cubic cesium potassium iridium fluoride (Cs2KIrF6) (space group Fm-3m)
functional: GGA-PBEsol
ΔEf: -2.30 eV/atom

monoclinic La5YC3Se3 (space group Cm)
functional: PET-OMat-S (machine-learned potential)
ΔEf: -1.05 eV/atom

Bi2In3SbTe9 (space group Cm), sheet, 1 layer
functional: rVV10
ΔEf: -0.12 eV/atom

monoclinic intermetallic Sr5Ca2 (space group C2/c)
functional: PET-OMAD-S (machine-learned potential)
ΔEf: 0.02 eV/atom